Simulation summary

We ran GGA-PBEsol on a (100)-cut slab of CoAu2Zn5 (thickness t ≈ 8 Å (ordered-cell indices), Ag substitution at the outermost Au sites) and found that its magnetization M is 0.04 μ_B/atom.

When the (10-11) surface of W7Co6 in R-3m (12.2 Å film) is calculated with r²SCAN, the electronic DOS in a window of about ±0.2 eV centered on the Fermi energy is 0.936 states/eV per atom.

When monoclinic Au2GeO3 in Cc is calculated with HSE, the computed band gap Eg is 1.59 eV.

We ran LAK on the point defect In_Ti in hexagonal TiB2 (site fraction 1/8) and found that its electronic DOS in a window of about ±0.4 eV centered on the Fermi energy is 0.143 states/eV per atom.

We ran GGA-PBEsol on Ba2SrRuO6 in R-3 (remark: not the ground state) and found that its length of lattice vector a is 6.060 Å and its unit-cell parameter c is 14.33 Å.

We ran HSE on orthorhombic VPd11 in Cmmm and found that its computed band gap Eg is 0.00 eV.

We ran r²SCAN on a neutral Ca vacancy in Ca3InN3 in P63/m (28-atom cell) (remark: doubtful) and found that its computed widest band gap in the vicinity of the Fermi level is 0.459 eV.

When tetragonal Ti2CO in I4_1/amd is calculated with HSE, the electronic DOS in a window of about ±0.2 eV centered on the Fermi energy is 0.288 states/eV per atom.

We ran MACE-MPA-0 (machine-learned potential) on triclinic Sr3Ag3Zn7Ga in P1 (two widely spaced dopants) and found that its energy of the pair relative to the two isolated defects is 0.092 eV.

We ran r²SCAN on trigonal Mg2ZnO3 in P-3m1 and found that its computed widest band gap in the vicinity of the Fermi level is 3.887 eV and its computed energy of the lowest unoccupied state relative to the highest occupied state is 3.887 eV.

We ran LAK on Ca2AgSi3 in Fmmm and found that its electronic DOS in a window of about ±0.4 eV centered on the Fermi energy is 0.162 states/eV per atom.

When the point defect Ti_Sc (site 3 of 5) in rhombohedral Sc5InGaN7 in R3m (x_Ti = 20%) is calculated with mBEEF (remark: doubtful), the total magnetization of the cell is 0.156 μB and the highest spin moment of any atom is 0.110 μB.

When FeCoNi3 in R3m is calculated with GGA-PBEsol (remark: without LO-TO splitting), the highest-frequency Γ mode without LO–TO splitting is 304 cm-1.

When Ni6Zn2Ge in P-62m is calculated with LDA, the electronic DOS in a window of about ±0.4 eV centered on the Fermi energy is 0.908 states/eV per atom.

When the point defect Vac_Hf^0 (site 1 of 4) in orthorhombic Hf6Zr2CN7 in Pmmm (32 atoms/cell) is calculated with GGA-PBEsol, the electronic DOS in a window of about ±0.4 eV centered on the Fermi energy is 0.248 states/eV per atom.

We ran GGA-PBEsol on a (100) slab of monoclinic W6Ag in C2/m (9.4-Å-thick slab) and found that its work function φ is 4.13 eV.

When the point defect Vac_O^0 in tetragonal Sr2Fe2OS2F2 in I4/mmm (36 atoms/cell) is calculated with HSE, the highest spin moment of any atom is 3.570 μB.

We ran MACE-MPA-0 (machine-learned potential) on orthorhombic Mn3ReAu4Ga8 in Fmm2 and found that its highest Γ-point phonon frequency of the simulation cell is 213.5 cm-1 and its excess enthalpy over a mechanical mixture of Pmma MnAuGa2 and Pmma ReAuGa2 is -7.188 meV atom⁻¹.

We ran rVV10 on cubic Cu7BiO12 in Im-3 and found that its electronic DOS in a window of about ±0.4 eV centered on the Fermi energy is 0.467 states/eV per atom.

We ran r²SCAN on the point defect Cu_Zn (site 1 of 2) in hexagonal La4Zn3Si5 in P-6m2 (site fraction 1/9) and found that its substitution energy is 0.15 eV.

When monoclinic Rb2AgCl7 in C2/m is calculated with HISS (remark: doubtful), the hole eff. mass (directional harmonic avg.) is 3.904 m_0.

We ran r²SCAN on tetragonal YRh4CuGa2 in P4/mmm and found that its length of lattice vector a is 4.344 Å and its unit-cell parameter c is 6.232 Å.

We ran HSE on Ge substituting for As in In3GaP2As2 in Fmm2 (1 in 8) (remark: doubtful: the run may have ended in a false, metastable or unconverged electronic or spin state) and found that its computed widest band gap in the vicinity of the Fermi level is 0.770 eV.

We ran GGA-PBEsol on MoSi2-type Ti2Pd in I4/mmm and found that its electronic DOS in a window of about ±0.4 eV centered on the Fermi energy is 0.763 states/eV per atom.

We ran r2SCAN+D3(BJ) on the point defect P_As in tetragonal Cu2AsO4 in I4_1/amd (site fraction 1/4) (remark: doubtful: it includes the strain energy of another functional's geometry) and found that its substitution energy is -3.58 eV.

We ran r²SCAN on the point defect Bi_Sn^0 in hexagonal Hf4SnC2Bi in P-6m2 (pure-element reservoirs, 32-atom supercell) and found that its E_form is 0.69 eV.

We ran WC on a (010)-cut slab of NaGaO2 (thickness ≈ 7 Å) and found that its ionization potential (IP) is 5.70 eV.

When In substituting for Au in Pd9Au2Ag in P4/mmm (25% In) is calculated with GGA-PBEsol, the electronic DOS in a window of about ±0.4 eV centered on the Fermi energy is 1.036 states/eV per atom.

When a vanadium-for-Mo substitution in double perovskite Ba2CoMoO6 (site fraction 1/4) is calculated with r²SCAN (remark: doubtful: the reference from which the result counts may be unsound), the substitution energy is -0.36 eV.

We ran GGA-PBEsol on the point defect Vac_Pd^0 (8-fold site) in orthorhombic LaPd4Zn in Cmmm (pure-element reservoirs, 36-atom supercell) and found that its E_form is 1.77 eV.

When a (110) slab of orthorhombic MnAu2Sn6 in Immm (11.1-Å-thick slab) is calculated with HSE, the computed band gap Eg is 0.00 eV.

We ran GW (G0W0 from r2SCAN) on monoclinic Hf3N2O3 in Cm and found that its computed widest band gap in the vicinity of the Fermi level is 4.566 eV and its computed energy of the lowest unoccupied state relative to the highest occupied state is 4.566 eV.